DFT results

Cs3MgH5 [I4/mcm], Ag substituting for Mg, 1 in 4
functional: HSE06
remark: doubtful: it includes the strain energy of another functional's geometry
substitution energy: 2.97 eV